DFT results

formula	symmetry	case	functional	result
Sc2Ir2O7	Fd-3m	neutral O vacancy (next to 4 Sc), 44-atom cell	HSE	density of states within about 0.4 eV of the Fermi level 0.321 states/eV per atom
LaCo2P2	P4/nmm	(100) surface, 8.0 Å film	PET-OMat-S (machine-learned potential)	surface energy 1.08 J/m²
Ba4Zn2In	No. 166	(10-11)-oriented surface, 4.9-Å-thick slab	BEEF-vdW	work function 2.37 eV
ScHf3Zn8	No. 156	Sc_{Hf}^{×} center (next to 3 Hf, 1 Sc and 12 Zn), 36-atom supercell, elemental reference states	SevenNet-l3i5 (machine-learned potential)	defect formation energy -0.39 eV
AgGaS2	Pmn21	(100) surface, 5.8 Å film	HSE	ionization potential 6.53 eV
MgCd2Se3	No. 44	(010)-oriented surface, 6.4-Å-thick slab	N12	ionization potential 5.65 eV
LiSnS2	No. 166	-	r2SCAN+D3(BJ)-ATM	density of states within about 0.2 eV of the Fermi level 0.340 states/eV per atom; mean Fermi velocity 5.074 10⁵ m/s
BaCu2Si	No. 194	-	r2SCAN+SOC	energy of formation -0.30 eV per atom
Mg3SiS	No. 74	-	revTPSS	density of states within about 0.4 eV of the Fermi level 0.153 states/eV per atom
RuInI6	No. 5	two-dimensional (2D) nanosheet, 1L	N12-SX	ionization potential 6.26 eV
Hf2ZrTi3Sn3	No. 38	-	r²SCAN	density of states within about 0.4 eV of the Fermi level 0.642 states/eV per atom; energy of mixing from ZrTiSn and HfTiSn in the P-62m structure 0.335 meV/atom
BaPd4Ge4	I4/m	(001) surface, 9.5 Å film	GGA-PBEsol	density of states within about 0.2 eV of the Fermi level 0.601 states/eV per atom